DFT results

At the LAK on r2SCAN geometries level, an O atom (bonded to 2 In and 1 Ga; 2.33 Å from the defect) at an O vacancy (charge +2; the missing O was bonded to 2 In and 2 Zn; nearest metals In at 2.4 Å, Zn at 2.4 Å, Zn at 2.5 Å, In at 2.7 Å and Ga at 3.4 Å) in low-density non-crystalline InGaZnO4 (mass density 5.24 g/cm³) (remark: such values missed their lab check; a learned potential made the glass) shows a C_Q (e²qQ/h) of ¹⁷O of -4.39 MHz.